DFT results

Within r2SCAN+rVV10, Ruddlesden-Popper Sr2TiO4 with 2 La and 2 Na substituting for Sr per 4 formula units (lowest arrangement found, stress-free, space group Cmm2, the ideal Ruddlesden-Popper cell's axes a ≤ b) (remark: not checked against measurements) is found to have a cell parameter a of 3.841 Å, a lattice constant b of 3.842 Å, a unit cell parameter c of 12.551 Å, a volume per formula unit of 92.59 Å3 and an average cation–anion–cation bond angle between linked octahedra of 168.1 °.

B-doped wurtzite Al0.75Sc0.25N with B on 8.33% of cation sites ((0001) film, in-plane biaxial strain -2%, a single quasi-random Al32Sc12B4N48 configuration) was studied in DFT-LDA (remark: not checked against measurements), where its unit-cell parameter a equals 3.123 Å and its c lattice parameter equals 5.005 Å.